Simulation summary

- zero-bias MIM junction of FE Hf0.5Zr0.5O2(111) (Pca2_1) with Ru(0001) on both sides, 6 cation planes thick, ordered alloy, hcp Ru strained to fit the film, abrupt single-domain model, polarization counted from cubic fluorite, with 1/2 O added for each outermost cation at its top interface, polarized away from the top interface: PBEsol on r²SCAN+rVV10 geometries (remark: not checked against measurements; includes any change in the interface's reconstruction) oxidation energy of the stoichiometric interface (relative to O2 at 0 K, uncorrected) -2.32 eV per O added
- a shorted capacitor of polar (Pca21) Hf0.5Zr0.5O2 (001) between Ti-ended TiN(111) electrodes, 8 cation planes thick, ordered alloy, rock-salt TiN strained to fit the film, abrupt single-domain model, polarization counted from cubic fluorite, with 1/6 O added for each outermost cation at its top interface, polarized toward the top interface: PBEsol with a finer k-mesh on r²SCAN+rVV10 geometries (remark: not checked against measurements; the reference film became distorted at an interface; includes any change in the interface's reconstruction) oxidation energy of the stoichiometric interface (relative to O2 at 0 K, uncorrected) -5.17 eV per O added
- zero-bias MIM junction of FE Hf0.5Zr0.5O2(001) (Pca2_1) with W(110) on both sides, 8 cation planes thick, ordered alloy, bcc W strained to fit the film, abrupt single-domain model, polarization counted from cubic fluorite, with 1 O added for each outermost cation at its top interface, polarized away from the top interface: LDA on r²SCAN+rVV10 geometries (remark: not checked against measurements; includes any change in the interface's reconstruction) oxidation energy of the stoichiometric interface (relative to O2 at 0 K, uncorrected) -4.27 eV per O added
- zero-bias MIM junction of FE Hf0.5Zr0.5O2(001) (Pca2_1) with Mo(110) on both sides, 8 cation planes thick, ordered alloy, bcc Mo strained to fit the film, abrupt single-domain model, polarization counted from cubic fluorite, with 1/6 O added for each outermost cation at its top interface, polarized toward the top interface: PBEsol with a finer k-mesh on r²SCAN+rVV10 geometries (remark: not checked against measurements; includes any change in the interface's reconstruction) oxidation energy of the stoichiometric interface (relative to O2 at 0 K, uncorrected) -4.27 eV per O added